First-principles data

## ordered W0.75Mo0.25C (#187), (11-20) slab, 5.8 Å thin film
PBEsol results
work function φ: 4.63 eV

## Sc2Au3Ag, (110) slab, thickness of about 12 Å, with substitution of the outermost Ag by Zn
r2SCAN results
work function φ: 4.26 eV

## Mn3Si (Pmmn), (100) surface, 4.1 Å film
PBEsol results
remark: doubtful
work function φ: 4.79 eV

## Sc2Zr3Zn2 (#160), (11-20) slab, 11.9 Å thin film
r²SCAN+SOC results
work function φ: 3.81 eV